Simulation summary

## cubic Pt₂AuSn (#225)
DFT (r2SCAN) results
density of states N(E) averaged over approximately EF ± 0.2 eV: 0.414 states/eV per atom
average Fermi velocity: 9.567 10⁵ m/s

## trigonal PbCdTe₂ (#156)
DFT-PBE results
average electron effective mass: 0.33 m0

## orthorhombic Mo₃SnS₄Se₄ (#25), ε_biax = -1.5% in the (010) plane
PBE+D3(BJ) results
density of states N(E) averaged over approximately EF ± 0.4 eV: 0.242 states/eV per atom
⟨σ∥⟩ (tension positive): -2.544 GPa

## Cd2STe (R3m)
Stillinger-Weber (force field) results
V/N: 29.1 Å^3/atom

## rutile FeF₂ (#136), using the MnF₂ cell parameters
DFT-PBE results
computed E_gap: 0.25 eV

## trigonal Cu₂InAlO₄ (#164)
MACE-MPA-0 (machine-learned potential) results
lowest zone-centre optic mode frequency (negative when imaginary): 48.39 1/cm

## rhombohedral AuCuSn₂ (#148), ε_biax = +1% in the (0001) plane
DFT (LDA) results
a: 7.337 Å
unit cell dimension c: 15.58 Å
D_calc: 10.25 g/cm^3
avg. NN distance rNN: 2.596 Å
distance from tin to the closest atom in its first coordination shell: 2.628 Å
longest Sn–neighbour distance in the first coordination sphere: 2.905 Å

## dhcp Al (P63/mmc)
PBEsol+D3(BJ) results
ΘD (elastic): 475.2 K
experimental value: Al (Fm-3m): Debye temperature 420 K (approximate value)